Simulation summary

Pb_{Bi} in a sheet of BiSbSeTe2 (sublattice concentration 1/4) was studied in PBE, where its electron work function equals 5.29 eV.